tetragonal Be2STe in I-42d, No. 122, As(S) defect, sublattice concentration 1/8; HSE06; theoretical largest energy gap near the Fermi level: 1.912 eV; theoretical highest occupied to lowest unoccupied eigenvalue gap: 0.000 eV; maximum local spin moment: 0.257 Bohr magnetons
tetragonal YScN2 in I4_1/amd, No. 141, (1 1 0) surface, 13.3 Å thick film; AM05; theoretical VBM–CBM gap: 0.5 eV
tetragonal GeSi4 in I4_1/amd, No. 141, P(Ge) defect, sublattice concentration 1/10; HSE06; theoretical largest energy gap near the Fermi level: 0.980 eV; theoretical highest occupied to lowest unoccupied eigenvalue gap: 0.000 eV; vs experiment: Si0.8Ge0.2 (alloy, amorphous): optical gap 1.62 eV (film, hydrogenated (a-Si1-xGex:H), glow discharge)
trigonal BaY2S3 in P-3m1, No. 164; HSE06; density of states N(E) averaged over approximately EF ± 0.4 eV: 0.342 states/eV per atom
cubic Cu3ZnTe4 in P-43m, No. 215, O(i)^× defect, cell size N_atoms = 32; BEEF-vdW; density of states N(E) averaged over approximately EF ± 0.4 eV: 0.565 states/eV per atom
tetragonal Ca2Pd3Sb4 in I4/mmm, No. 139, V(Ca)^× defect (12-fold site), 36-atom supercell, referenced to the pure elements; r2SCAN; E_f: 3.4 eV
orthorhombic V8Au2AlSiB4 in Imm2, No. 44; MACE-MPA-0 (machine-learned potential); shear modulus (VRH average): 49.66 GPa; polycrystalline Young's modulus (Hill): 131.7 GPa; max. Γ phonon freq. (computed cell): 452.5 cm-1; energy relative to the composition-weighted average of V4AuAlB2 and V4AuSiB2 in their P-6m2 forms: 0.120 meV per atom; polycrystalline Poisson's ratio ν (Hill average): 0.326; longitudinal wave velocity of the polycrystalline aggregate: 5.115 km/s
CaPtSi in P213, Sn substituting for Si, 1 in 16; r2SCAN; substitution energy E_sub: 0.9 eV
orthorhombic Ba2CdP2 in Cmc2_1, No. 36; r2SCAN; orientationally averaged effective hole mass (harmonic average): 0.404 m0
tetragonal V5Ru2Fe in I4/mmm, No. 139, (1 0 0) surface, 8.3 Å thick film; PBEsol; vacuum work function: 4.8 eV
fergusonite gadolinium orthotantalate in C2/c, No. 15, Rh(Ta) defect, sublattice concentration 1/4; PBEsol; lattice parameter along the a axis: 6.920 Å; unit-cell parameter b: 10.97 Å; lattice constant c: 5.041 Å; doped-site bond distance d_avg, averaged over the 4 nearest neighbours: 1.910 Å; ΔV_atom/V_atom: -0.496 %
cubic MgInBi in F-43m, No. 216; HSEsol (remark: doubtful: the gap is so narrow that the bands may be crossed or inverted); theoretical VBM–CBM gap: 0.0 eV
orthorhombic MgRh3In2 in Cmmm, No. 65, (0 1 0) surface, 20.1 Å thick film; PBEsol; theoretical VBM–CBM gap: 0.0 eV
rhombohedral Hf3Zr3TiN8 in R-3m, No. 166, Ti(Hf)^× defect, cell size N_atoms = 30; LDA; density of states N(E) averaged over approximately EF ± 0.4 eV: 0.259 states/eV per atom
trigonal Ba3Ti2MoO9 in P-3m1, No. 164, V(O)^× defect (next to 2 Ti), cell size N_atoms = 30; HSEsol+SOC (remark: doubtful: the run may have ended in a false, metastable or unconverged electronic or spin state); density of states N(E) averaged over approximately EF ± 0.4 eV: 0.217 states/eV per atom
cubic Ca3YAu4 in Im-3m, No. 229, O(i)^× defect, cell size N_atoms = 32; BEEF-vdW; density of states N(E) averaged over approximately EF ± 0.4 eV: 0.598 states/eV per atom